DFT results

compound	system	theory	remark	result
bare α-Al2O3(0001)	surface O atom (bonded to 2 Al, and to Si of the adsorbate; 0.3 Å above the adsorbate-free surface's top heavy atom) beside intact adsorbed SiH2(NHtBu)2, coverage 0.73 per nm²	HSE06 ΔSCF on r²SCAN+rVV10 geometries	its lab check passed, but had no case like this; partly dissociated, with a bond stretched by over 18%; a bond of the surface opens	O 1s XPS binding energy referred to the vacuum level of the surface before adsorption and calibrated to a single measured peak 536.62 eV; ΔBE(O 1s) vs. the substrate peak 1.39 eV
α-cristobalite SiO2(101) with 4.9 single silanols per nm²	surface O atom (bonded to H and Si, and to Mg of the adsorbate; level with the adsorbate-free surface's top heavy atom) beside the adsorbed product of the step O-Mg(C5H5)* + NH3 → O-Mg(NH2)* + CpH (earlier: MgCp2 binds at O-H and loses Cp as CpH), coverage 0.61 per nm²	r²SCAN ΔSCF on r²SCAN+rVV10 geometries	its lab check passed, but had no case like this; the product may have lower forms	O 1s XPS binding energy referred to the vacuum level of the surface before adsorption and calibrated to a single measured peak 539.88 eV; ΔBE(O 1s) vs. the substrate peak 1.90 eV; initial-state contribution to the O 1s core-level shift relative to the substrate peak 1.34 eV; O 1s XPS shift due to final-state effects, measured from the substrate's own peak 0.56 eV
β-Si$_{3}$N$_{4}$(0001) slab terminated by 6.0 NH$_{2}$ and 6.0 NH per square nanometer of surface	O atom (in C5MoO5; bonded to C; 2.7 Å above the adsorbate-free surface's top heavy atom; one of 4 alike) of the adsorbed product of the step Mo(CO)6 → Mo(CO)5* + CO, surface coverage 0.67 nm⁻²	HSE06 ΔSCF on r²SCAN+rVV10 geometries	its lab check passed, but had no case like this; the product may have lower forms	O 1s XPS binding energy referred to the vacuum level of the surface before adsorption and calibrated to a single measured peak 537.32 eV
Ir(111) slab with a p(2×2) array of O adatoms in threefold fcc positions (¼ monolayer)	O atom (in C6H15O3Si; bonded to C and Si; one of 2 alike) of reacted Si(OEt)4 (split into C6H15O3Si (on Ir and O) and C2H5O (on Ir)), surface coverage 0.98 nm⁻²	PBEsol ΔSCF on r²SCAN+rVV10 geometries	its lab check passed, but had no case like this; other products may be lower	binding energy of the O 1s photoemission line (zero at the Fermi level, calibrated using one measured line) 531.48 eV